Q: What does LDA give for K8Au4P2BiSb in Imm2, orthorhombic (remark: doubtful: it includes the strain energy of another functional's geometry)?
A: The K4Au2PBi–K4Au2PSb mixing energy (Amm2 endmembers as reference) is 0.325 meV/atom.